DFT results

r²SCAN predicts that Mo at the W position (Mo_{W}) in Br2Cl4K2W (space group I4/m) (substitution level 1/4) (remark: doubtful: the cells may be in different spin or electronic states, so their differences needn't come from the stated change) has a DOS near E_F (about ±0.4 eV) of 0.305 states/eV per atom. LDA gives AlNi4U (space group F-43m) a DOS near E_F (about ±0.4 eV) of 1.589 states/eV per atom. MS-PBEl predicts that Pd at the Pt position (Pd_{Pt}) in Al2CuPtRu2 (space group P4/mmm) (substitution level 1/4) has a DOS near E_F (about ±0.4 eV) of 0.803 states/eV per atom. GGA-PBEsol gives Cu2FeSiSe4 (space group Fmm2) (remark: not the ground state) a DOS near E_F (about ±0.4 eV) of 0.396 states/eV per atom, a spin polarization P close to the Fermi level of -41.53 % and a largest atomic spin magnetic moment of 3.058 Bohr magnetons. v2-sregTM gives Na substituting for Ag in FeAgCuO4 (space group C2/c) (1 in 4) a DOS near E_F (about ±0.4 eV) of 0.379 states/eV per atom, a spin polarization P close to the Fermi level of -66.59 %, a M_tot per cell of 7.983 Bohr magnetons and a largest atomic spin magnetic moment of 1.937 Bohr magnetons. HSE06 gives In substituting for Al in LaAg3Al2 (space group P6/mmm) (1 in 12) a DOS near E_F (about ±0.4 eV) of 0.459 states/eV per atom. r2SCAN+SOC predicts that Ag2AlLa8 (space group C2/m) has a DOS near E_F (about ±0.4 eV) of 1.005 states/eV per atom. r²SCAN gives Ge at the Sb position (Ge_{Sb}) (site 2 of 3) in Ba2Cu3PdSb4 (space group C222) (substitution level 1/12) a DOS near E_F (about ±0.4 eV) of 0.379 states/eV per atom.